First-principles data

Compound  System  Functional  Remark  Molecular adsorption energy (negative if bound) [eV]
unpassivated a-HfO2 slab without adsorbates  tetrakis(dimethylamido)hafnium adsorbed on a full inhibitor layer of aniline (bound by aniline → C6H6N* + H*; 1.7 per nm²), less one molecule per cell,, 1.19 nm² cell  optB88-vdW//r2SCAN+rVV10  not checked against measurements; one patch of a glass that a learned potential made; the reference layer relaxed to a lower form  -2.99